Computed values

When the band of the bend of OH bonded to Hf and Si (one mode per cell) at the reacting site before the step O-HfI3* + NH3 → O-HfI2(NH2)* + HI (earlier: HfI4 binds at O-H and loses I as HI) on α-cristobalite SiO2(101) with 4.9 single silanols per nm² (1.6 nm² cell) is calculated with rev-vdW-DF2 (remark: such values missed their lab check in r2SCAN+rVV10), the harmonic vibrational frequency is 1130 1/cm.

We ran hybrid DFT (HSE06) on the (In_{Ga}–Ca_{Ga}) defect complex in gallium nitride (charge 0, spin 1/2, about C1 symmetry, nucleus: In with 4 N at 2.07 to 2.12 Å, part of the defect, 4.89 Å from the atom with the most spin) (remark: the isotropic part lacks core polarization) and found that its A(¹¹⁵In) principal value (smallest in magnitude) is -1.29 MHz, its principal ¹¹⁵In hyperfine coupling constant of intermediate magnitude is -1.56 MHz and its ¹¹⁵In HFC tensor principal value of greatest magnitude is -1.75 MHz.

We ran r²SCAN on r²SCAN+rVV10 geometries on the reaction Si-O + HF → Si-F + H-O of one molecule with one Si-O bond in non-crystalline Y2Si2O7 (a single typical 1.64 Å bond between the attacked Si (bound to 4 O) and the leaving O (bound to 2 Si, bond angle 134°)) (remark: the same calculation in r2SCAN+rVV10 missed its lab check on reaction energies; a learned potential made the glass; the search is unsure in glasses with a metal) and found that its E(product) − E(empty glass) − E(free molecule) is 0.71 eV.

When polar orthorhombic (Pca21) HfO2 with Sc on 12.5% of the cation sites and W on 6.25% of the cation sites (stress-free, Hf26Sc4W2O64 SQS supercell, one configuration) is calculated with DFT-LDA, the direction-averaged clamped-strain static permittivity is 22.6, the static relative permittivity εr along the long axis a at constant strain is 19.9, the constant-strain static dielectric constant, b-axis component is 25.2 and the εc at fixed strain (static, polar axis) is 22.8.

We ran RPBE on rescaled rev-vdW-DF2 geometries on substitutional Rh at a lattice site 2.3 Å below the stepped Ru(10-15) surface (remark: the same calculation in rev-vdW-DF2 missed its lab check on pure metals) and found that its formation energy of substitutional Rh on the Ru site (referenced to the elemental solids) is 0.13 eV and its segregation energy E_seg with respect to the same type of site at a depth of 3.9 Å (negative if this site is favoured) is 0.14 eV.

We ran hybrid DFT (HSE06) on a Si vacancy near the interface between SiO2 and relaxed Si0.25Ge0.75(001) (8.0 Å into Si0.25Ge0.75 from interface no. 1, site having 3 Ge and 1 Si atoms as bonding partners) (remark: one site in one model; one charge is only metastable; includes a wider rearrangement of the stack; not converged with the cell's size; this method missed its lab check) and found that its optical (vertical) defect level for charge -2 → -3, referenced to the valence band edge of Si0.25Ge0.75 is 0.99 eV, its reorganisation energy released in charge state -3 after vertical charge transition from -2 is 0.15 eV, its optical (vertical) defect level for charge -3 → -2, referenced to the valence band edge of Si0.25Ge0.75 is 0.74 eV, its reorganisation energy released in charge state -2 after vertical charge transition from -3 is 0.10 eV and its ΔQ between the relaxed geometries of charge states -2 and -3 is 2.8 amu^½ Å.

When a 3-atom Sn cluster on bare CoSi2(111), ending in a Si-Co-Si trilayer (no reaction with the surface) is calculated with r²SCAN+rVV10 (remark: this method missed its lab check), the energy change on going from the flat-lying to the heaped or upright form is 1.60 eV.

We ran DD-PBE0 on HSE06 geometries on the Cd_{Si} defect in zinc-blende SiGe (an ordered alloy, charge -1, spin 1/2, about Cs symmetry, nucleus: Si with 4 Ge at 2.39 to 2.41 Å, 6.2 Å from the atom with the most spin, mean of 2 alike) (remark: sensitive to the k-mesh) and found that its net unpaired spin inside the atomic Voronoi polyhedron is 0.026 electrons.

When potassium replacing titanium in SiTi (space group Pnma) (Δμ_i ≤ 0 and vacancy E_f ≥ 0 as the only bounds on the rich limits, no limits from other compounds) is calculated with DFT (r2SCAN) (remark: not checked against measurements), the dissolution energy of K from bulk K (Ti-rich) is 6.22 eV and the dissolution energy of K from bulk K (Si-rich) is 4.61 eV.

When an O atom (neighbours In at 2.10 Å (which has 5 O), In at 2.12 Å (5 O), In at 2.33 Å (6 O), Zn at 2.46 Å (5 O)) in a-In-Zn-O (cation ratio In:Zn = 5:1) (defect-free, melt-quenched sample 2, broadened by 1 eV, energy scale aligned to the experimental peak of ZnO) is calculated with LAK with a full core hole on r²SCAN geometries (remark: such values missed their lab check; a learned potential made the glass), the onset energy of the oxygen K-edge NEXAFS spectrum at the 0.25 Mb level is 531.35 eV, the O K-edge XAS intensity-weighted average energy (IWAE, 528–548 eV) is 537.96 eV, the E_peak (O K-edge XAS, peak 1 of 3) is 533.4 eV, the absorption peak position E_peak at the O K edge (peak 2 of 3) is 536.7 eV and the O K-edge XANES peak position (peak 3 of 3) is 544.3 eV.

We ran G0W0@ωB97X-D3(BJ)//ωB97X-D3(BJ) on gaseous SiMe3(OCH2CF3) (name: trimethyl(2,2,2-trifluoroethoxy)silane) (remark: not checked against measurements) and found that its EB of occupied level 18 (numbered from the HOMO, degenerate levels grouped) is 20.2 eV, its EB of occupied level 19 (numbered from the HOMO, degenerate levels grouped) is 22.3 eV, its EB of occupied level 20 (numbered from the HOMO, degenerate levels grouped) is 22.3 eV, its EB of occupied level 21 (numbered from the HOMO, degenerate levels grouped) is 23.2 eV, its EB of occupied level 22 (numbered from the HOMO, degenerate levels grouped) is 25.0 eV and its EB of occupied level 23 (numbered from the HOMO, degenerate levels grouped) is 31.7 eV.

When the (N_{i}–Sc_{Al}) defect complex in aluminum nitride (charge +2, spin 1/2, about Cs symmetry, nucleus: Al with 4 N at 1.85 to 1.95 Å, 4.49 Å from the atom with the most spin, mean of 2 alike) is calculated with PBEsol on HSE06 geometries (remark: the isotropic part lacks core polarization), the ²⁷Al isotropic hyperfine coupling constant is 3.67 MHz and the ²⁷Al dipolar hyperfine coupling b (A∥ = a_iso + 2b) is 0.64 MHz.